SevenNet-0 (machine-learned potential) run on trigonal CaMn2As2 [P-3m1], under biaxial strain of +2% in the (0001) plane finished: energy relative to the unstrained cell = 3.230 meV/atom, mean in-plane stress, positive in tension = 1.314 GPa
rSCAN run on tetragonal SbCrN [P4/nmm] finished: density of states within about 0.2 eV of the Fermi level = 0.497 states/eV per atom, spin polarisation near the Fermi level = 22.47 %, largest spin moment on one atom = 0.605 μB